Simulation summary

crystal  space group  method  screening wavenumber [Å⁻¹]
CO2  R-3c  a fit to the RPA's screening (on r2SCAN's bands)  1.42
SrGa4Se7  Pmn21  a fit to the RPA's screening (on r2SCAN's bands)  1.19
O2Se  Pmc21  a fit to the RPA's screening (on r2SCAN's bands)  1.32
AlInO6W  P321  a fit to the RPA's screening (on r2SCAN's bands)  1.42
Al2AsSb  R3m  a fit to the RPA's screening (on r2SCAN's bands)  1.15
AgInMg2S4  Cm  a fit to the RPA's screening (on r2SCAN's bands)  1.21
Mg7Be15In2Te24  P1  a fit to the RPA's screening (on r2SCAN's bands)  1.16
I5NaSn2  Cmcm  a fit to the RPA's screening (on r2SCAN's bands)  1.02
CsGaTe2  C2/c  a fit to the RPA's screening (on r2SCAN's bands)  1.09
F12K8MgNbO3Tl3  I4mm  a fit to the RPA's screening (on r2SCAN's bands)  1.29
Cd2Sb2AsI  C2/c  a fit to the RPA's screening (on r2SCAN's bands)  1.17
Bi2O3  Fd-3m  a fit to the RPA's screening (on r2SCAN's bands)  1.27
NNbO7Rb4Sr2Zr  Pc  a fit to the RPA's screening (on r2SCAN's bands)  1.35
Ba2S4Si  P21/m  a fit to the RPA's screening (on r2SCAN's bands)  1.26
ZnV2O6  Cmce  a fit to the RPA's screening (on r2SCAN's bands)  1.35
O3W  Pnma  a fit to the RPA's screening (on r2SCAN's bands)  1.36